Computed values

Q: What does r²SCAN+rVV10 give for tetragonal (P42/nmc) ZrO2 with Ga on 6.25% of the cation sites and compensating vacancies on 1.56% of the O sites (clamped to the polar phase's (111) plane at +1% biaxial strain, in its own lowest orientation, one quasi-random Zr30Ga2O63 cell) (remark: not checked against measurements)?
A: The smallest of the three pseudocubic lattice parameters is 5.085 Å, the intermediate pseudocubic lattice parameter is 5.090 Å and the long-axis lattice parameter of the pseudocubic cell is 5.222 Å.

Task: estimate the DFT-LDA result for tetragonal (P42/nmc) HfO2 with Al on 12.5% of the cation sites and compensating vacancies on 3.12% of the O sites, with the dopants filling adjacent cation planes in turn, normal to the polar phase's a axis (fully relaxed Hf28Al4O62 supercell) (remark: not checked against measurements; the tetragonal cell is distorted, and is tetragonal only on average).
Answer: smallest of the three pseudocubic lattice parameters 4.967 Å, intermediate pseudocubic lattice parameter 5.017 Å and long-axis lattice parameter of the pseudocubic cell 5.069 Å

Q: What does r2SCAN meta-GGA give for antipolar orthorhombic (Pbca) HfO2 with Sc on 6.25% of cation sites, compensating vacancies on 1.56% and uncompensated vacancies on 3.12% of O sites (0 GPa, Hf30Sc2O61 quasirandom supercell, single configuration) (remark: not checked against measurements)?
A: The smallest of the three pseudocubic lattice parameters is 5.005 Å, the intermediate pseudocubic lattice parameter is 5.055 Å and the long-axis lattice parameter of the pseudocubic cell is 5.218 Å.

Task: estimate the r²SCAN+rVV10 result for Lu-doped orthorhombic Pbcn Hf0.5Zr0.5O2 with 6.25% of cation sites doped and charge-compensating O vacancies on 1.56% of O sites (0 GPa, Hf15Zr15Lu2O63 quasirandom supercell, single configuration) (remark: not checked against measurements).
Answer: smallest of the three pseudocubic lattice parameters 4.996 Å, intermediate pseudocubic lattice parameter 5.203 Å and long-axis lattice parameter of the pseudocubic cell 5.637 Å